Simulation summary

formula & case & method & remark & result \\
\hline
amorphous InGaZnO4 with 6.9 OH per nm² & Si atom (bonded to 2 N and 2 C) of intact adsorbed SiMe2(NMe2)2, coverage 0.86 per nm² & r2SCAN ΔSCF on r2SCAN+rVV10 geometries & not checked against measurements; one small patch, and a learned potential made the glass; the surface is metastable, as it has a lower form; a bond of the surface opens & Si 2p3/2 BE shift vs. Si bonded to 2 N and 2 C in Me2Si(NMe2)2(g) 0.14 eV; initial-state part of the Si 2p3/2 shift (relative to Si bonded to 2 N and 2 C in gaseous SiMe2(NMe2)2) 1.05 eV; final-state (screening) part of the Si 2p3/2 shift (relative to Si bonded to 2 N and 2 C in gaseous SiMe2(NMe2)2) -0.91 eV \\
hydroxyl-terminated α-Al2O3(0001) at a bridging OH coverage of 15.3 nm⁻² & Si atom (in C2H6Si; bonded to 2 C, and to 2 O of the surface) of the adsorbed product of the step O-H* + O-SiMe2(NMe2)* → (O)2SiMe2* + HNMe2 (earlier: SiMe2(NMe2)2 binds at O-H and loses NMe2 as HNMe2), coverage 0.73 × 10¹⁴ cm⁻² & PBEsol ΔSCF on r2SCAN+rVV10 geometries & not checked against measurements; the product may have lower forms & Si 2p3/2 BE shift vs. Si bonded to 2 N and 2 C in Me2Si(NMe2)2(g) -0.80 eV \\
hydroxylated wurtzite ZnO(0001), with 5.6 bridging OH per nm² & Si atom (in C3H9Si; bonded to 3 C, and to O of the surface) of the adsorbed product of the step O-H* + SiMe3(NMe2) → O-SiMe3* + HNMe2, coverage 0.92 per nm² & r2SCAN ΔSCF on r2SCAN+rVV10 geometries & not checked against measurements; the slab has an unscreened polarization field; the product may have lower forms & Si 2p3/2 XPS chemical shift vs. Si bonded to N and 3 C in gas-phase DMATMS -1.68 eV; initial-state part of the Si 2p3/2 shift (relative to Si bonded to N and 3 C in gaseous SiMe3(NMe2)) -0.63 eV; final-state (screening) part of the Si 2p3/2 shift (relative to Si bonded to N and 3 C in gaseous SiMe3(NMe2)) -1.05 eV \\
clean (110) surface of molybdenum & Si atom (bonded to 3 C and Cl) of intact adsorbed SiMe3Cl, coverage 0.89 × 10¹⁴ cm⁻² & r2SCAN ΔSCF on r2SCAN+rVV10 geometries & not checked against measurements; at best metastable, as a reacted form is lower & ΔBE(Si 2p3/2) vs. Si bonded to 3 C and Cl in Me3SiCl(g) after adding Φ of the adsorbate-free surface -0.71 eV; initial-state part of the Si 2p3/2 shift (relative to Si bonded to 3 C and Cl in gaseous SiMe3Cl, after adding the adsorbate-free surface's work function) 1.36 eV; final-state (screening) part of the Si 2p3/2 shift (relative to Si bonded to 3 C and Cl in gaseous SiMe3Cl, after adding the adsorbate-free surface's work function) -2.07 eV \\
clean Si0.5Ge0.5(100)-p(2×2) with buckled dimers & Si atom (in H2ISi; bonded to 2 H and I, and to Ge of the surface) of reacted SiH2I2 (split into H2ISi (on Ge and Si) and I (on Si)), coverage 0.82 × 10¹⁴ cm⁻² & r2SCAN ΔSCF on r2SCAN+rVV10 geometries & not checked against measurements; one random arrangement of the alloy; other products may be lower; less sure, as electrons probably drifted into a level that the hole pulls down & EB(Si 2p3/2) − EB(Si 2p3/2, Si bonded to 2 H and 2 I in SiH2I2 gas) -2.15 eV; Si 2p3/2 XPS shift, final-state part (ref. Si bonded to 2 H and 2 I in SiH2I2 gas) -2.17 eV \\
clean (111) surface of copper & Si atom (in ClH2Si; bonded to 2 H and Cl, and to 3 Cu of the surface) of reacted SiH3Cl (split into ClH2Si (on Cu) and H (on Cu)), coverage 1.14 × 10¹⁴ cm⁻² & r2SCAN ΔSCF on r2SCAN+rVV10 geometries & not checked against measurements; other products may be lower & vacuum-referenced Si 2p3/2 BE shift (adsorbate-free substrate's work function added) from the gas-phase SiH3Cl value for Si with bonds to 3 H and Cl -2.93 eV; initial-state part of the Si 2p3/2 shift (relative to Si bonded to 3 H and Cl in gaseous SiH3Cl, after adding the adsorbate-free surface's work function) 0.56 eV; final-state (screening) part of the Si 2p3/2 shift (relative to Si bonded to 3 H and Cl in gaseous SiH3Cl, after adding the adsorbate-free surface's work function) -3.49 eV \\
pristine RuAl(110) & Si atom (bonded to 4 F, and to 2 Ru of the surface) of intact adsorbed SiF4, coverage 1.00 × 10¹⁴ cm⁻² & r2SCAN ΔSCF on r2SCAN+rVV10 geometries & not checked against measurements; partly dissociated, with a bond stretched by over 18%; at best metastable, as a reacted form is lower & XPS chemical shift of Si 2p3/2 vs. Si bonded to 4 F in SiF4(g) (adsorbate-free surface work function added) -5.25 eV; Si 2p3/2 binding-energy shift excluding final-state relaxation, with the pre-adsorption surface work function added (reference: Si bonded to 4 F in gas-phase SiF4) -1.17 eV; Si 2p3/2 binding-energy shift due to final-state effects, relative to silicon bonded to 4 fluorine atoms in gaseous SiF4, after adding the work function of the surface without adsorbates -4.08 eV \\
clean (111) surface of rhodium & Si atom (bonded to 3 Cl and Si; one of 2 alike) of intact adsorbed Si2Cl6, coverage 1.01 × 10¹⁴ cm⁻² & r2SCAN ΔSCF on r2SCAN+rVV10 geometries & not checked against measurements; at best metastable, as a reacted form is lower & EB(Si 2p3/2) + Φ(adsorbate-free surface) − EB(Si 2p3/2, Si bonded to 3 Cl and Si in Si2Cl6 gas) -1.64 eV; initial-state part of the Si 2p3/2 XPS chemical shift relative to silicon with 3 Cl and one Si as bonded neighbors in Si2Cl6 vapor (work function of the surface before adsorption added) 1.07 eV; final-state relaxation component of the Si 2p3/2 chemical shift referenced to Si bonded to 3 Cl and Si in the free Si2Cl6 molecule after adding the work function of the surface without the adsorbate -2.71 eV \\
Ru(0001)-p(2×2)-O (θ = 1/4, hcp sites) & Si atom (in HISi; bonded to H and I, and to O and Ru of the surface) of reacted SiH2I2 (split into HISi (on O and Ru), H (on Ru) and I (on Ru)), coverage 0.99 × 10¹⁴ cm⁻² & PBEsol ΔSCF on r2SCAN+rVV10 geometries & not checked against measurements; other products may be lower & Si 2p3/2 core-electron binding energy shift (ΔCEBE) from Si attached to 2 H and 2 I in an isolated SiH2I2 molecule after adding the work function of the surface without adsorbate -2.57 eV \\
bare Si(100), with buckled dimers (p(2×2)) & Si atom (bonded to 2 C and 2 Cl) of intact adsorbed SiMe2Cl2, coverage 0.85 per nm² & PBEsol ΔSCF on r2SCAN+rVV10 geometries & not checked against measurements; at best metastable, as a reacted form is lower; less sure, as electrons probably drifted into a level that the hole pulls down & core-level Si 2p3/2 binding-energy shift (relative to Si bonded to 2 C and 2 Cl in gaseous SiMe2Cl2) -0.46 eV \\
pristine TiN(100) & Si atom (in Cl2HSi; bonded to H and 2 Cl, and to Ti of the surface) of reacted SiHCl3 (split into Cl2HSi (on Ti) and Cl (on Ti)), coverage 0.86 × 10¹⁴ cm⁻² & r2SCAN ΔSCF on r2SCAN+rVV10 geometries & not checked against measurements; other products may be lower & Si 2p3/2 core-level shift relative to Si bonded to H and 3 Cl in gas-phase SiHCl3, with the work function of the adsorbate-free surface added -5.64 eV; initial-state part of the Si 2p3/2 shift (relative to Si bonded to H and 3 Cl in gaseous SiHCl3, after adding the adsorbate-free surface's work function) -2.98 eV; final-state (screening) part of the Si 2p3/2 shift (relative to Si bonded to H and 3 Cl in gaseous SiHCl3, after adding the adsorbate-free surface's work function) -2.66 eV \\
bare Co(0001) & Si atom (in C6H18N3Si; bonded to 3 N, and to 3 Co of the surface) of reacted SiH(NMe2)3 (split into C6H18N3Si (on Co) and H (on Co)), coverage 1.19 per nm² & PBEsol ΔSCF on r2SCAN+rVV10 geometries & not checked against measurements; other products may be lower & core-level Si 2p3/2 binding-energy shift (relative to Si bonded to H and 3 N in gaseous SiH(NMe2)3, after adding the adsorbate-free surface's work function) -0.34 eV \\